Calculations on Cl substituting for Te in La6IrTe2 (P31m) (1 in 6) with r2SCAN+SOC yield a DOS near E$_F$ (about ±0.4 eV) of 0.963 states/eV per atom.